Simulation summary

With r2SCAN + Boltzmann transport with electron-phonon scattering, we obtain for CsCl-type CaHg in Pm-3m (remark: this method missed its lab check) an electron-phonon resistivity ρe-ph at T = 295 K of 10.5 μΩ cm and an electron mean free path λ at 295 K, from the ρλ product and the phonon-limited resistivity of 9.95 nm.
With HSE06 hybrid DFT, we obtain for As on Si's site next to interstitial F in alpha-quartz SiO2 in P3221 (charge -1, spin 1/2, about C1 symmetry, nucleus: O with 2 Si at 1.61 to 1.63 Å, 4.24 Å from the atom with the most spin) (remark: this charge is never the stable one) a smallest-magnitude principal value of the ¹⁷O hyperfine tensor of -2.13 MHz, a ¹⁷O principal hyperfine coupling constant (middle by magnitude) of -2.21 MHz, a largest-magnitude principal value of the ¹⁷O hyperfine tensor of -8.26 MHz and a core-polarization contribution to the ¹⁷O isotropic hyperfine coupling constant of 1.53 MHz.
Calculations on an isolated neutral Sr–Ag atom pair (lowest electronic state found) with scalar-relativistic r2SCAN yield an energy of the second-lowest electron configuration found relative to the lowest at r = 0.8 Å of 0.38 eV, an energy of the second-lowest electron configuration found relative to the lowest at r = 0.9 Å of 0.69 eV, an energy of the second-lowest electron configuration found relative to the lowest at r = 1 Å of 0.72 eV, an energy of the second-lowest electron configuration found relative to the lowest at r = 1.1 Å of 0.69 eV, an energy of the second-lowest electron configuration found relative to the lowest at r = 1.2 Å of 0.59 eV and an energy of the second-lowest electron configuration found relative to the lowest at r = 1.3 Å of 0.45 eV.
Calculations on the reaction MoO2Cl2 → MoO2Cl* + Cl* at a full inhibitor layer of trichloro(propyl)silane (bound by Si(nPr)Cl3 → SiC3H7* + 3 Cl*; 2.0 per nm²), less one molecule per cell, on clean (110) facet of Mo (1.54 nm² cell) with r2SCAN+rVV10 (remark: an unconfirmed saddle; the inhibitors move aside, over an unknown barrier; the reference layer relaxed to a lower form) yield a min of the two reacting Mo-Cl distances at the TS of 2.46 angstrom, a d_long(Mo-Cl) of the reacting pairs at the TS of 2.58 angstrom and a reacting Mo-Mo distance at the TS of 2.67 angstrom.
With LAK on r2SCAN geometries, we obtain for an O atom (bonded to 1 Ga and 3 Zn at 1.89 to 2.03 Å) in amorphous 4:2:3 indium-gallium-zinc oxide (defect-free, quenched sample 2) (remark: such values missed their lab check; a learned potential made the glass) an oxygen-17 quadrupolar coupling C_Q of -1.77 MHz.
With rev-vdW-DF2, we obtain for an ordered monolayer of the sulfonic acid C12H26O3S (R-SO3H → RSO3* + H*, R = dodecyl, H* on a surface anion) on bare monoclinic HfO2(001) (2.53 molecules per nm², 2 per cell) (remark: this kind of calculation missed its lab check; such tilts were far too large; includes a rearrangement of the surface) a tail tilt ⟨θ⟩ from the surface normal of 63 degrees.
With scalar-relativistic PBE0, we obtain for an isolated pair of neutral Ge and Ag atoms (lowest electronic state found, relative to the separate atoms) (remark: not checked against measurements) an interaction energy at a separation of 1.3 Å of 40.50 eV, an interaction energy at a separation of 1.4 Å of 25.20 eV, an interaction energy at a separation of 1.5 Å of 15.55 eV, an interaction energy at a separation of 1.6 Å of 9.231 eV, an interaction energy at a separation of 1.8 Å of 2.505 eV and an interaction energy at a separation of 2 Å of -0.286 eV.
Calculations on the gas-phase dissociative electron attachment e⁻ + MoO2Br2 → MoOBr2⁻ + O with ωB97M-V//ωB97X-D3(BJ) (remark: not checked against measurements; unsure, as CCSD(T) disagrees) yield a thermochemical threshold Eth(0 K) of 3.40 eV.
With CCSD(T)//PBE0-D3(BJ), we obtain for the gas-phase reaction ZrCl3(NHtBu) → ZrCl3 + NHtBu (remark: not checked against measurements) a bond dissociation enthalpy, ΔH_298 of 409.6 kJ mol⁻¹.
With transition-state theory on ωB97M-V//r2SCAN+rVV10 with a CCSD(T) cluster correction, we obtain for the reaction SiH2CH3* → SiH* + CH4(g) (elimination from an adsorbed fragment; the group's CH3 leaves with one of its own H atoms) at the two atoms of one dimer (Si-SiH2CH3 and Si-H) on otherwise H-covered Si(001) with a (2×1) reconstruction (2.36 nm² cell) (remark: not checked against measurements) a log10 of k in 1/s for the activated step at a temperature of 400 °C of -8.0, a log10 of k in 1/s for the activated step at a temperature of 600 °C of -3.1, a log10 of k in 1/s for the activated step at a temperature of 800 °C of 0.0 and a log10 of k in 1/s for the activated step at a temperature of 1000 °C of 2.2.
Calculations on CH2NH2* dissociation to CH2NH* + H* on the CoSi2(110) surface exposing both Co and Si with harmonic transition-state theory on rev-vdW-DF2 (remark: this method missed its lab check on barriers) yield a log₁₀ of the forward rate constant kf (s⁻¹) at 200 °C of 6.5, a log₁₀ of the forward rate constant kf (s⁻¹) at 300 °C of 7.7, a log₁₀ of the forward rate constant kf (s⁻¹) at 400 °C of 8.5 and a log10 of the site-normalized backward rate constant in s⁻¹ at unit coverages, 300 °C of 6.2.
Calculations on a vdW stack of 4 MoS2 monolayers in an AbA/BcB/CbC/AcA arrangement (sites lettered from the bottom, anions in capitals) with r2SCAN+rVV10 (remark: not checked against measurements) yield an avg. ESP at layer 2 atoms minus avg. ESP at layer 1 atoms (bottom-up numbering) of -47.4 mV, an electron transfer into layer 2 from the underlying layer 1 of 1.69 ×10¹² cm⁻², an avg. ESP at layer 3 atoms minus avg. ESP at layer 2 atoms (bottom-up numbering) of 0.0 mV, an electron transfer into layer 3 from the underlying layer 2 of 0.00 ×10¹² cm⁻², an avg. ESP at layer 4 atoms minus avg. ESP at layer 3 atoms (bottom-up numbering) of 47.4 mV and an electron transfer into layer 4 from the underlying layer 3 of -1.69 ×10¹² cm⁻².
Calculations on the gas-phase dissociative ionization e⁻ + ZrF4(OH2) → ZrF3(OH2)⁺ + F + 2 e⁻ with r2SCAN-D4//ωB97X-D3(BJ) (remark: not checked against measurements) yield a thermochemical threshold Eth(0 K) of 12.97 eV.
Calculations on an M-phase (P21/c) Hf0.5Zr0.5O2 (-111) film with 6 layers of metal ions and vacuum on both sides (Hf and Zr in alternate planes, 2×1 cell, bare) with r2SCAN+rVV10 (remark: not checked against measurements) yield an E_surf (mean of both faces) of 1.43 J/m^2, a ΔE_tot w.r.t. the bulk P21/c phase of 326.8 meV per cation and an unsigned vacuum potential jump ΔV_vac between opposite faces of 0.01 eV.
Calculations on the gas-phase dissociative ionization e⁻ + InCl2(StBu) → InCl(StBu)⁺ + Cl + 2 e⁻ with r2SCAN-D4//ωB97X-D3(BJ) (remark: not checked against measurements) yield a thermochemical threshold Eth(0 K) of 10.86 eV.
Calculations on the gas-phase reaction SnCl3(NHtBu) → SnCl3 + NHtBu with PBE0-D3(BJ) (remark: not checked against measurements) yield a bond dissociation enthalpy, ΔH_298 of 266.6 kJ mol⁻¹ and an entropy of reaction at 298 K and 1 bar of 191 J/(mol K).
Calculations on a vacant silicon site in zircon-type HfSiO4 (in its lowest form at each charge) with DD-r2SCAN (remark: the same atoms are lower as another defect; the supercell may bias an open shell's anisotropy; not checked against measurements) yield a lowest principal elastic dipole moment at charge 0 (positive sign: defect expands the lattice) of -3.1 eV, a median of the three elastic dipole tensor eigenvalues for the defect with charge 0 (positive when the crystal tends to expand) of 7.1 eV and an elastic dipole tensor, max. principal value (q = 0, > 0 for expansion) of 13.5 eV.
Calculations on t-phase (P42/nmc) Hf0.5Zr0.5O2 with Al and Ga dopants on 6.25% and 6.25% of the cation sites and compensating vacancies on 3.12% of the O sublattice (stress-free, one quasi-random Hf14Zr14Al2Ga2O62 cell) with DFT-LDA (remark: the same calculation in r2SCAN+rVV10 missed its lab check; the polar phase is strongly distorted; the tetragonal cell is distorted, and is tetragonal only on average) yield an energy relative to the polar orthorhombic Pca2_1 phase of -36.5 meV per formula unit.
Calculations on an O atom (bonded to 1 In, 1 Ga and 1 Zn; 3.30 Å from the defect) at an O vacancy holding two H (charge +2; as one H on metal and a hydroxyl; the missing O was bonded to 1 In, 1 Ga and 2 Zn; nearest metals Ga at 1.8 Å, In at 2.1 Å, Zn at 2.4 Å, Zn at 2.5 Å and In at 3.5 Å) in amorphous InGaZnO4 generated with a cooling rate of 270 K/ps with r2SCAN meta-GGA (remark: not checked against measurements; a learned potential made the glass; without the cell's charged background, about 0.2 eV higher per unit of positive charge; with the core hole its sign may differ) yield an initial-state contribution to the O 1s binding energy shift from the average over O atoms in the defect-free film of 0.58 eV and an O 1s binding energy shift in the initial-state approximation, relative to the same atom without the defect of 0.22 eV.
Calculations on cobalt at an interstitial site in alpha-Al2O3 in R-3c (net spin 0 μB at charge +3 and 1 μB at charge +2, in a metastable form at charge +2) with DD-r2SCAN (remark: a lower electronic state was found; such barriers missed their lab check, and real ones can be far lower) yield a classical hole capture barrier at charge +2 from the configuration coordinate diagram of 0.28 eV and a Marcus hole-capture barrier, q = +2 of 0.21 eV.
Calculations on the gas-phase EI fragmentation Nb(O)H + e⁻ → [NbO]⁺ + H + 2e⁻ with r2SCAN-D4//ωB97X-D3(BJ) (remark: not checked against measurements) yield a thermochemical threshold Eth(0 K) of 10.14 eV.
With r2SCAN-D4//PBE0-D3(BJ), we obtain for the gas-phase reaction AsH2(NMe2) → AsH3 + MeN=CH2 (remark: not checked against measurements) a reaction enthalpy change, ΔH_rxn (298 K) of 62.0 kJ mol⁻¹.
Calculations on the 36 Zn atoms in amorphous InZnO_x (In/Zn = 1/1) (defect-free, quenched sample 2) with r2SCAN meta-GGA (remark: such values missed their lab check; a learned potential made the glass) yield a ⁶⁷Zn C_Q magnitude averaged over all sites of 19.9 MHz, an average magnitude of C_Q(⁶⁷Zn) for the 30 Zn atoms bonded to 4 O of 20.5 MHz and an average magnitude of C_Q(⁶⁷Zn) for the 6 Zn atoms bonded to 5 O of 17.2 MHz.
Calculations on a zinc-for-carbon substitution in 4H-SiC (4H polytype, hexagonal (h) C site, charge +1, 3 unpaired electrons) with HSE06 hybrid DFT (remark: its small supercell probably lowers the symmetry; from a small supercell, whose images affect the defect strongly) yield a Zn–Si interatomic distance (3 closest Si neighbours) of 2.19 angstrom, a Zn–Si bond-stretching force constant (3 nearest Si neighbours) of 11.8 eV/Å², a Zn–Si distance (4th nearest Si atom) of 2.20 angstrom and a Zn–Si stretching force constant for the 4th nearest Si atom of 10.9 eV/Å².
Calculations on the gas-phase dissociative ionization e⁻ + TiOI → TiO + I⁺ + 2 e⁻ with CCSD(T)//ωB97X-D3(BJ) (remark: not checked against measurements; some of this molecule's thresholds have a large triples correction; includes a large, rough spin-orbit shift) yield a thermochemical threshold Eth(0 K) of 13.53 eV.
Calculations on the WO2Cl2 + N2H4 → WO(NH2NH)(OH)Cl2 addition transition state in the gas phase (singlet path) with ωB97X-D3(BJ) yield an imag. freq. (abs. value) of 1554 cm^-1 and a Hirshfeld group charge Q of the atoms originating from the first reactant of -0.25 e.
With binary-encounter-Bethe (BEB) theory on Hartree-Fock orbitals with an ωB97M-V threshold, we obtain for gaseous Co(OMe) (name: methoxocobalt) (remark: not checked against measurements; its ionization threshold is unsure; Hartree-Fock's electronic state may differ from DFT's; a ground state's spin is unsure; spin-contaminated) a total electron-impact ionization cross section at 50 eV of 7.08 Å², a total electron-impact ionization cross section at 70 eV of 7.58 Å², a total electron-impact ionization cross section at 100 eV of 7.57 Å², a total electron-impact ionization cross section at 200 eV of 6.44 Å², a total electron-impact ionization cross section at 500 eV of 4.11 Å² and a total electron-impact ionization cross section at 1000 eV of 2.60 Å².
Calculations on an isolated pair of neutral Be and Al atoms (lowest electronic state found, classical scattering by the repulsive part of the potential, by centre-of-mass energy) with scalar-relativistic PBE0 (remark: not checked against measurements) yield a transport cross section at 100 eV of 1.55 Å², a transport cross section at 300 eV of 0.732 Å², a transport cross section at 1000 eV of 0.266 Å² and a transport cross section at 3000 eV of 0.0832 Å².
Calculations on an yttrium-for-gallium substitution in β-Ga2O3 in C2/m (octahedral Ga site, neutral, 1e20 defects/cm³, averaged over directions) with r2SCAN + T-matrix and Boltzmann transport (remark: this method missed its lab check) yield a κph at T = 200 K of 23.3 W/(m·K), a κph at T = 400 K of 11.4 W/(m·K) and a κph at T = 600 K of 7.73 W/(m·K).
Calculations on a substitutional zinc dopant in alpha-Co with RPBE (remark: this method missed its lab check) yield a change in defect formation energy at -1.5% volumetric strain under hydrostatic deformation of 42 meV, a change in defect formation energy at +1.5% volumetric strain under hydrostatic deformation of -42 meV, a ΔEf at -2% biaxial strain in the (001) plane of 67 meV, a ΔEf at +2% biaxial strain in the (001) plane of -85 meV, a strain-induced shift in formation energy, uniaxial stress along [100], ε = -1% of 9 meV and a strain-induced shift in formation energy, uniaxial stress along [100], ε = +1% of -12 meV.
Calculations on Au on Mo's site in free-standing monolayer 2H-MoSe2 with HSE06 hybrid DFT (remark: such values missed their lab check) yield a (+2/+1) defect level above the top of the valence band of -0.46 eV, a (+2/+1) defect level below the bottom of the conduction band of 2.44 eV, a CTL (+2/+1) w.r.t. vacuum of -6.18 eV, a (+1/0) defect level above the top of the valence band of 0.47 eV, a (+1/0) defect level below the bottom of the conduction band of 1.51 eV and a CTL (+1/0) w.r.t. vacuum of -5.25 eV.
Calculations on tetragonal (P42/nmc) HfO2:Sc with Sc at a cation-site fraction of 12.5% and compensating V_O at an O-site fraction of 3.12% (stress-free, one quasi-random Hf28Sc4O62 cell) with DFT-LDA (remark: not checked against measurements; the tetragonal cell is distorted, and is tetragonal only on average) yield a minimum pseudocubic lattice parameter of 5.012 angstrom, an intermediate edge length of the pseudocubic cell of 5.012 angstrom and a maximum pseudocubic lattice parameter of 5.063 angstrom.